Calculated properties

At the r²SCAN molecular dynamics level, the recoil ejection of Pt from the surface of Pt(111) without adsorbates (outward impulse perpendicular to the surface on the uppermost Pt atom with 9 Pt–Pt bonds to the slab, recoil energy 7.781 eV, 0 K cell of area 0.80 nm², single simulation) shows a force on Pt at 204.23 fs (positive back toward the surface) of 0.79 eV/Å and a force on Pt at 270.23 fs (positive back toward the surface) of 0.35 eV/Å.